DFT results

| Compound | Space group | System | Method | S (n-type, 10²⁰ cm⁻³, 600 K, constant τ) [uV/K] | n-type conductivity mass at 600 K and a doping level of 10²⁰ cm⁻³ [m₀] | Nv*K* for electrons (n = 10²⁰ cm⁻³, T = 600 K) | Power factor S²σ at optimal electron doping at 600 K for a relaxation time of 10 fs [μW/(cm K²)] | Maximum n-type power factor along the best axis at 600 K (τ = 10 fs) [μW/(cm K²)] | n-type power factor anisotropy at 600 K (best-axis peak over worst-axis value at the same doping) |
|---|---|---|---|---|---|---|---|---|---|
| AsGePZn | I2₁2₁2₁ | temperature: 600, bands: hse06, doping: 20 | Boltzmann transport at a constant relaxation time (r²SCAN's bands fitted to HSE06's, with spin-orbit coupling) | -219 | 0.29 | 8.7 | 64.1 | 67.5 | 1.1 |